rhombohedral Rh₂Se₃ [R3̄c, #167], at 1.5 GPa
functional: GGA-PBE
remark: doubtful
density of electronic states g(E) within roughly 0.2 eV on either side of the Fermi level: 0.233 states/eV per atom

VSn2PtS8, sheet
functional: GGA-PBE
density of electronic states g(E) within roughly 0.2 eV on either side of the Fermi level: 0.260 states/eV per atom
spin polarization ratio near the Fermi energy: 99.80 %
maximum site-projected spin moment: 0.919 Bohr magnetons